Simulation summary

When the C(N) defect (site 8 of 8) in monoclinic Ge2N8SiSn3 (space group Pm) (C doping level: 6.25%) is calculated with HSE06@PBE (remark: doubtful), the calculated widest gap in the density of states around EF is 1.568 eV.
We ran PBE on the (001) surface of orthorhombic CsI3 (cesium iodide) (space group Pnma) (5.2 Å thick) and found that its surface energy is 0.05 J/m2.
When a (10-11)-oriented trigonal Gd2O2Se surface (space group P-3m1) (12.0 Å thick) is calculated with SevenNet-0 (machine-learned potential), the surface energy is 1.15 J/m2.
When the (001) surface of rock-salt InN (space group Fm-3m) (9.3 Å film) is calculated with revPBE+D3(BJ) (remark: doubtful), the density of states N(E) averaged over approximately EF ± 0.2 eV is 0.062 states/eV per atom.
We ran PBEsol on Sc substituting for Sr in Sr2ZrSnO6 (space group I4/m) (1 in 6) (remark: doubtful: the moment doesn't fit the electron count, so bands are partly filled on this k-mesh) and found that its total magnetization of the cell is 0.782 μ_B and its largest atomic spin magnetic moment is 0.534 μ_B.
We ran PBEsol on monoclinic HfWO4 (hafnium tungsten oxide) (space group Pc) and found that its density of states N(E) averaged over approximately EF ± 0.4 eV is 0.337 states/eV per atom.
We ran vdW-DF on the (110) surface of OsRuB4 (space group Pmm2) (12.2 Å film) and found that its E_vac − EF is 5.33 eV.
When Y2SeTe2 (space group Amm2) is calculated with LDA, the calculated Eg is 0.42 eV.
When monoclinic Cd3HgSe4 (cadmium mercury selenide) (space group Pc) is calculated with r²SCAN, the V/N is 29.1 Å³/atom.
We ran PBE on the (010) surface of orthorhombic CrZn2Te3 (chromium zinc telluride) (space group Imm2) (6.6 Å thick) and found that its mean nearest-neighbor separation is 2.633 Å, its film thickness (nucleus to nucleus) is 4.815 Å and its minimum distance between any two atoms is 2.605 Å.
We ran TPSS on the (001) surface of MgTe (space group Fm-3m) (14.9 Å film) and found that its conduction band minimum below the vacuum level is 4.26 eV.
In the lab, bulk AsGa (sphalerite, F-43m) shows a band gap of 1.42 eV (298 K). When a (110)-oriented zinc-blende AsGa surface (space group F-43m) (16.1 Å thick) is calculated with HSE06@PBE, the calculated Eg is 1.48 eV.
We ran PBE+D3(BJ) on a sheet of HfTe2 (space group P-3m1) (3 layers) and found that its mean nearest-neighbor separation is 2.875 Å, its thickness t measured between outermost atomic centres is 16.83 Å and its mean interlayer d-spacing is 6.613 Å.
We ran PBEsol on the (010) surface of FeB-type HfSi (space group Pnma) (7.5 Å film) and found that its mean nearest-neighbor separation is 2.528 Å, its film thickness (nucleus to nucleus) is 5.794 Å and its minimum distance between any two atoms is 2.398 Å.
When the Ta(Nb) defect (site 1 of 2) in trigonal Nb2WMoS8 (niobium tungsten molybdenum sulfide) (space group P3m1) (Ta doping level: 25%) is calculated with LDA (remark: doubtful), the density of states N(E) averaged over approximately EF ± 0.4 eV is 0.344 states/eV per atom.
We ran PBE on hexagonal Al-V compound AlV (space group P-6m2) and found that its density of states N(E) averaged over approximately EF ± 0.2 eV is 0.681 states/eV per atom.